- rhombohedral Fe3CoNi (R3m): PET-OMat-S (machine-learned potential) (remark: not the ground state; without LO-TO splitting) highest-frequency Γ mode without LO–TO splitting 292 cm^-1
- HfTaNb2C4 (R3m): PET-MAD-S 1.6 (machine-learned potential) (remark: without LO-TO splitting) highest-frequency Γ mode without LO–TO splitting 647 cm^-1
- delta-platinum dibismuthide: PBEsol (remark: without LO-TO splitting) highest-frequency Γ mode without LO–TO splitting 152 cm^-1
- orthorhombic SnGeTe3 (Ima2): PBEsol (remark: without LO-TO splitting) highest-frequency Γ mode without LO–TO splitting 162 cm^-1